First-principles data

Formula & Symmetry & System & Method & Remark & Electron band mass [m_0] \\
\hline
orthorhombic ordered Hf$_{0.5}$Ti$_{0.5}$O$_{2}$ & Pnc2 & +2.4% biaxial strain parallel to (001), zero out-of-plane strain & GGA-PBEsol & - & 1.91 \\
monoclinic cadmium hafnate & C2/m & - & GGA-PBE & - & 0.40 \\
tetragonal BaCdAsF & P4/nmm & [001] axis strained uniaxially by +2% & r²SCAN & - & 0.26 \\
GaScO3 & P3m1 & - & GGA-PBEsol & - & 0.38 \\
GeSb$_{2}$SeTe$_{3}$ & - & 2D slab & GGA-PBE & doubtful: the gap is so narrow that the bands may be inverted & 0.10 \\
trigonal ordered In$_{0.5}$Al$_{0.5}$Sb & P3m1 & [11-20] axis strained uniaxially by +1% & LDA & - & 0.09 \\
monoclinic ordered SnS$_{1.25}$Se$_{0.75}$ & Cm & [010] axis strained uniaxially by -1.5% & PBE+D3(BJ) & - & 0.34 \\
orthorhombic Al$_{3}$B$_{5}$N$_{8}$ & Pmm2 & - & GLLB-SC & - & 0.53 \\
rhombohedral Na$_{2}$SiMoO$_{6}$ & R-3 & - & GGA-PBEsol & doubtful & 0.73 \\
trigonal ordered ZnSe$_{0.5}$Te$_{0.5}$ & P3m1 & - & GGA-PBEsol & - & 0.10 \\
fluorite thorium dioxide & - & ε$_{biax}$ = +1% in the (001) plane & GGA-PBEsol & doubtful & 1.42 \\
cubic perovskite strontium stannate & - & at a pressure of 8 GPa & WC & - & 0.19 \\
orthorhombic ordered Sn$_{0.25}$Ge$_{0.25}$Si$_{0.5}$O$_{2}$ & Immm & [100] axis strained uniaxially by -2% & LAK & - & 0.35 \\
monoclinic Sn$_{5}$O$_{6}$ & P2$_{1}$/c & - & GGA-PBEsol & - & 0.61 \\
Cs2Ag2SiGeO6 & C2 & - & PBE+D3(BJ) & - & 0.42 \\
trigonal MgCdZnSe$_{3}$ & P3m1 & - & MS2 & - & 0.14 \\
monoclinic MgZn$_{5}$O$_{6}$ & Cm & - & GGA-PBE & - & 0.18 \\
tetragonal KAgTe & P4/nmm & - & SCAN & - & 0.16 \\
trigonal Sc$_{2}$Ge$_{2}$Te$_{5}$ & P-3m1 & ε$_{biax}$ = -1% in the (11-20) plane & r2SCAN+rVV10 & doubtful & 0.45 \\
tetragonal ordered Ba$_{0.5}$Ca$_{0.5}$ZrO$_{3}$ & P4/mmm & - & SCAN & - & 0.52 \\
monoclinic K$_{2}$MgHfO$_{4}$ & C2/m & [001] axis strained uniaxially by +2% & GGA-PBEsol & - & 0.78 \\
ScAlGa2N4 & Pm & - & GGA-PBEsol & - & 0.26 \\
WMoS2Se2 & P-6m2 & +1.5% uniaxial strain along [1-100] & r2SCAN+D3(BJ)-ATM & - & 0.41 \\
CsAlH4 & Pnma & - & LDA & - & 1.03 \\
orthorhombic ScSr$_{2}$BiO$_{6}$ & Imm2 & - & optB86b-vdW & doubtful & 0.53 \\
tetragonal Sr$_{2}$BiTaO$_{6}$ & I4/m & - & LDA & - & 0.60 \\
orthorhombic YScAlN$_{3}$ & Imm2 & - & GGA-PBEsol & doubtful & 0.29 \\
tetragonal Sc$_{2}$GaN$_{3}$ & I4/mmm & - & GGA-PBE & - & 0.25 \\
orthorhombic Ge$_{2}$CO$_{6}$ & C222 & at a pressure of 2.5 GPa & AM05 & - & 0.49 \\
monoclinic ordered Sn$_{0.25}$Si$_{0.75}$O$_{2}$ & P2/m & ε$_{biax}$ = +1.6% in the (001) plane & GGA-PBE & - & 0.40 \\
hexagonal GaTaC$_{2}$ & P6$_{3}$mc & - & rSCAN & - & 0.40 \\
monoclinic cadmium metasilicate & C2/m & - & GGA-PBE & - & 0.28 \\